Simulation summary

rhombohedral ordered Ga0.5Al0.5Bi (R3m), (11-20) face, film thickness 9.0 Å / r2SCAN / ionization potential: 4.36 eV
BaCa4Te5 (C2/m), (110) surface, 8.6 Å film / PBEsol / ionization potential: 4.69 eV
rhombohedral HgAsP (R3m), (11-20) face, film thickness 5.1 Å / r2SCAN / ionization potential: 5.00 eV
orthorhombic KAs (P212121), (001) face, film thickness 5.8 Å / PBEsol / ionization potential: 2.11 eV
BaCuBiSe3 (P21/m), (010) surface, 10.4 Å film / HSE06 / ionization potential: 4.70 eV
rhombohedral Bi2Se2Te (R3m), freestanding sheet, 3-layer / LDA (remark: doubtful) / ionization potential: 4.72 eV
monoclinic ordered Cd0.6Zn0.4Te (Cm), (010) face, film thickness 4.5 Å / PBEsol / ionization potential: 5.37 eV
LaNbO4 (I41/a), (101) surface, 9.7 Å film / r2SCAN / ionization potential: 5.52 eV
AgTl2VCl6, film with its surfaces parallel to the (10-10) planes, about 12 Å thick, orientation given in the ordered crystal's axes, with bromine in place of the outermost chlorine / HSE06 / ionization potential: 6.62 eV
Sn3Ge2Si (I-4m2), (100) surface, 8.6 Å film, hydrogen-capped / r²SCAN+D3(BJ) / ionization potential: 4.61 eV
monoclinic ordered MoSe0.5Te1.5 (Cm), freestanding sheet, 2-layer / v2-sregTM (remark: doubtful) / ionization potential: 5.28 eV
orthorhombic LaAuS2 (Pmma), (001) face, film thickness 11.5 Å / r²SCAN+rVV10+SOC / ionization potential: 4.56 eV
Cu2InAlTe4 (I-42m), (100) surface, 9.1 Å film / optPBE-vdW / ionization potential: 4.76 eV
Cd2HgTe3 (Imm2), (010) surface, 13.8 Å film / HSE06 / ionization potential: 5.50 eV
CaBiS2Br (C2/m), (110) surface, 7.7 Å film / PBEsol / ionization potential: 6.00 eV
magnesium fluoride, film with its surfaces parallel to the (110) planes, ca. 10 Å thick / HSE06 / ionization potential: 10.37 eV